Calculated properties

TiSiC2 (P-4m2), neutral Si vacancy, 32-atom cell
functional: optB88-vdW
remark: doubtful: the moment doesn't fit the electron count, so bands are partly filled on this k-mesh
total magnetic moment per cell: 2.36 Bohr magnetons
maximum site-projected spin moment: 0.298 Bohr magnetons